Calculated properties

* Nowotny–Juza lithium zinc nitride: MACE-MPA-0 (machine-learned potential) compression modulus 121 GPa
* orthorhombic TaTiSi (#62): MACE-MPA-0 (machine-learned potential) compression modulus 176 GPa
* cubic cadmium pyroantimonate (#227): MACE-MPA-0 (machine-learned potential) compression modulus 146 GPa
* cubic TaRb$_2$Cl$_6$ (#225): PET-OMat-S (machine-learned potential) compression modulus 12 GPa
* B2 YIr (Pm-3m): r2SCAN compression modulus 140 GPa
* triclinic Ga$_4$In$_4$P$_5$As$_3$ (#1): PET-MAD-S 1.6 (machine-learned potential) compression modulus 66 GPa
* trigonal NiCoRuSi$_6$ (#156): PET-OMat-S (machine-learned potential) compression modulus 151 GPa
* Sn2GeSiO8 (Pmmm): SevenNet-l3i5 (machine-learned potential) compression modulus 210 GPa
* rhombohedral TiCuO$_2$ (#166): WC compression modulus 170 GPa
* Al3InN4 (I4/mmm): PET-OMAD-S (machine-learned potential) compression modulus 230 GPa
* rhombohedral ZnMgO$_2$ (#166): LDA compression modulus 182 GPa
* orthorhombic GaIn$_3$Se$_4$ (#65): PBEsol compression modulus 53 GPa
* trigonal AlW$_2$Ti$_2$C$_3$ (#156): PET-OMat-S (machine-learned potential) compression modulus 209 GPa
* orthorhombic RuCo (#63): PBEsol compression modulus 318 GPa
* cubic RbSb$_2$ (#227), same cell size and shape as KSb$_2$: PBEsol compression modulus 41 GPa
* trigonal AlGaN$_2$ (#156), same cell size and shape as InAlN$_2$: SevenNet-l3i5 (machine-learned potential) compression modulus 97 GPa